First-principles data

compound & space group & system & method & result \\
\hline
BaSr2Au3O6 & C2/m, no. 12 & - & PBEsol & D(E) averaged from about 0.4 eV below to about 0.4 eV above E_F 1.084 states/eV per atom; largest normal-mode wavenumber at the simulation cell's Brillouin-zone center 675.0 1/cm; ΔE_mix vs. R-3m BaAuO2 and R-3m SrAuO2 1.800 meV per atom \\
Ga3Al2P5 & C2, no. 5 & (100) surface plane, film thickness 8.6 Å & HISS & CBM depth below vacuum 3.3 eV \\